Simulation summary

gaseous Ru(PF3)5⁻, doublet, anion of: pentakis(trifluorophosphine)ruthenium / ωB97X-D3(BJ) / shortest central atom–ligand distance d(Ru–P) 2.164 angstrom / maximum centre-to-ligand Ru–P distance 2.579 angstrom / smallest P–Ru–P bond angle 86 ° / maximum P-Ru-P angle 179 °